Task: estimate the DFT (PBEsol) result for CsCl-type TaMo.
Answer: density 14.07 g/cm³, mean distance to the nearest neighbour 2.769 Å, lattice constant a 3.197 Å and mean distance from the Mo site to its 8 nearest neighbours 2.769 Å

Q: What does DFT (PBEsol) give for AgCuSn2 [P3m1]?
A: The density is 8.418 g/cm³, the mean distance to the nearest neighbour is 2.734 Å, the lattice constant a is 3.213 Å, the lattice constant c is 9.023 Å and the mean distance from the Sn site to its 12 nearest neighbours is 3.170 Å.

Q: What does DFT (PBE) give for orthorhombic Hf2CoPd3Si4 [C222, No. 21]?
A: The density is 9.221 g/cm³, the mean distance to the nearest neighbour is 2.447 Å, the lattice constant a is 5.497 Å, the lattice constant b is 10.11 Å, the lattice constant c is 5.493 Å and the mean distance from the Pd site to its 4 nearest neighbours is 2.416 Å.

Q: What does DFT (PBE) give for B2 CoAl [Pm-3m]?
A: The density is 6.153 g/cm³, the mean distance to the nearest neighbour is 2.469 Å, the lattice constant a is 2.852 Å and the mean distance from the Co site to its 12 nearest neighbours is 2.597 Å.
When CoAl (Pm-3m) is measured, the density is 6.04 g/cm³ (cubic, theoretical density) and a = 2.857 Å (CsCl type).